According to r2SCAN meta-GGA, ZnPt₂TiLa (space group #119) has a site-averaged Ti spin moment (incl. induced contributions) of 0.52 μ_B.
At the r2SCAN+U level, NiPbRb₂F₆ (space group #225) shows a site-averaged Ni spin moment (incl. induced contributions) of 2 μ_B.
According to r2SCAN meta-GGA, VTiMg₁₄O₁₆ (space group #47) has a site-averaged Ti spin moment (incl. induced contributions) of 1.91 μ_B and a site-averaged V spin moment (incl. induced contributions) of 2.91 μ_B.
At the r2SCAN+U level, MnHfTaO6 (space group P42nm) shows a site-averaged Mn spin moment (incl. induced contributions) of 4 μ_B.
At the r2SCAN+rVV10 level, C₁₀H₈Cl₂MnN₂ (space group #50) shows a site-averaged Mn spin moment (incl. induced contributions) of 5 μ_B.
At the r2SCAN+U level, CoBO₃ (space group #2) shows a site-averaged Co spin moment (incl. induced contributions) of 4 μ_B.
At the r2SCAN+U level, Sr₂EuAs₂O₈ (space group #166) shows a site-averaged Eu spin moment (incl. induced contributions) of 6.99 μ_B.
At the r2SCAN+U level, CaMnSiO₅H (space group #19) shows a site-averaged Mn spin moment (incl. induced contributions) of 4 μ_B.
At the r2SCAN meta-GGA level, VWCo6 (space group P-6m2) shows a site-averaged V spin moment (incl. induced contributions) of 0.95 μ_B.
According to r2SCAN+rVV10, C₂₆H₂₄CoN₂O₁₂ (space group #2) has a site-averaged Co spin moment (incl. induced contributions) of 3 μ_B.
According to r2SCAN meta-GGA, RhFeSrP₂ (space group #119) (remark: With all its spins parallel, the crystal lies 82 meV per spin above this order in r2SCAN, which is far less than in the model. So its spins don't follow the model, and none of these values can be relied on) has a site-averaged Fe spin moment (incl. induced contributions) of 2.09 μ_B.
At the r2SCAN meta-GGA level, AuPt₃O₆ (space group #65) shows a site-averaged Au spin moment (incl. induced contributions) of 0.90 μ_B.
According to r2SCAN+U+rVV10, Mohr's salt ((NH₄)₂Fe(SO₄)₂·6H₂O) has a site-averaged Fe spin moment (incl. induced contributions) of 4 μ_B.
According to r2SCAN+rVV10, C₁₀H₁₄Cl₂CoN₂O₂ (space group #2) has a site-averaged Co spin moment (incl. induced contributions) of 3 μ_B.
According to r2SCAN meta-GGA, LiMnSb (space group P4/nmm) has a site-averaged Mn spin moment (incl. induced contributions) of 4.7 μ_B.
At the r2SCAN meta-GGA level, Ba5Ru2O10 (space group P63/mmc) shows a site-averaged Ru spin moment (incl. induced contributions) of 2.85 μ_B.
According to r2SCAN meta-GGA, BiGa2IrO8 (space group Cmmm) has a site-averaged Ir spin moment (incl. induced contributions) of 1.89 μ_B.
According to r2SCAN+U+rVV10, Tl4MnBr6 (space group P4/mnc) has a site-averaged Mn spin moment (incl. induced contributions) of 5 μ_B.
According to r2SCAN+rVV10, OsKBr₆ (space group #15) has a site-averaged Os spin moment (incl. induced contributions) of 3 μ_B.
At the r2SCAN+U level, KNiS₂O₈ (space group #147) shows a site-averaged Ni spin moment (incl. induced contributions) of 1 μ_B.
According to r2SCAN+U, NaMnF4 (space group P21/c) has a site-averaged Mn spin moment (incl. induced contributions) of 4 μ_B.
According to r2SCAN meta-GGA, Cr₂AlYSr₂O₇ (space group #46) has a site-averaged Cr spin moment (incl. induced contributions) of 3.5 μ_B.
According to r2SCAN+U, FeCaF₄ (space group #15) has a site-averaged Fe spin moment (incl. induced contributions) of 4 μ_B.
According to r2SCAN meta-GGA, BaFeIrP2 (space group I-4m2) (remark: With all its spins parallel, the crystal lies 26 meV per spin above this order in r2SCAN, which is far less than in the model. So its spins don't follow the model, and none of these values can be relied on) has a site-averaged Fe spin moment (incl. induced contributions) of 2.01 μ_B.
At the r2SCAN+U level, VRa₂Si₂O₈ (space group #100) shows a site-averaged V spin moment (incl. induced contributions) of 1 μ_B.
According to r2SCAN meta-GGA, InTi4Se8 (space group F-43m) has a site-averaged Ti spin moment (incl. induced contributions) of 0.70 μ_B.
According to r2SCAN meta-GGA, RhK₄O₄ (space group #12) has a site-averaged Rh spin moment (incl. induced contributions) of 3 μ_B.
According to r2SCAN meta-GGA, SrIrPt (space group Imma) has a site-averaged Ir spin moment (incl. induced contributions) of 0.14 μ_B.
At the r2SCAN meta-GGA level, IrSc₆O₁₂ (space group #148) shows a site-averaged Ir spin moment (incl. induced contributions) of 3 μ_B.
According to r2SCAN+rVV10, YGdRb₂S₄ (space group #164) has a site-averaged Gd spin moment (incl. induced contributions) of 7 μ_B.
According to r2SCAN meta-GGA, VNb₃Ra₄O₁₂ (space group #229) has a site-averaged V spin moment (incl. induced contributions) of 2 μ_B.
According to r2SCAN+U, EuZrB₂O₆ (space group #148) has a site-averaged Eu spin moment (incl. induced contributions) of 7 μ_B.